{"formula": "OH-terminated α-cristobalite SiO2(101) with 4.9 OH nm⁻² as single silanols", "case": "reaction O-Ge(OEt)3* + NH3 → O-Ge(NH2)(OEt)2* + EtOH (co-reactant's ligand exchange; following O-H* + Ge(OEt)4 → O-Ge(OEt)3* + EtOH; the grafted Ge is bonded to one O of the surface), slab area 1.63 nm² per cell", "xc": "transition-state theory on HSE06-D3(BJ)//r2SCAN+rVV10 with a CCSD(T) cluster correction", "remark": "r2SCAN+rVV10 missed its lab check on barriers; a higher saddle may lie on the way; the products lie above the transition state", "log10 of the rate of crossing the barrier in s⁻¹ (from the gas at 1 Torr, per free site, 100 °C)": -3.7, "log10 of the rate of crossing the barrier in s⁻¹ (from the gas at 1 Torr, per free site, 200 °C)": -2.8, "log10 of the rate of crossing the barrier in s⁻¹ (from the gas at 1 Torr, per free site, 300 °C)": -2.2, "log10 of the rate of crossing the barrier in s⁻¹ (from the gas at 1 Torr, per free site, 400 °C)": -1.8, "log10 of the rate constant of crossing the barrier in s⁻¹ (from the adsorbed state, 100 °C)": -2.0, "log10 of the rate constant of crossing the barrier in s⁻¹ (from the adsorbed state, 200 °C)": 0.8}